Computed values

Cu3Au-type PtCu₃; PBEsol + spin-orbit coupling; highest phonon energy ħω_max: 32 meV
La3Ir2B2N3 (I4/mmm); r²SCAN; highest phonon energy ħω_max: 110 meV
C1 Ga1 Nb3 (Cmcm); r²SCAN; highest phonon energy ħω_max: 84 meV
Al1 Ge1 Mg2 Rh4 (P4/mmm); r²SCAN; highest phonon energy ħω_max: 47 meV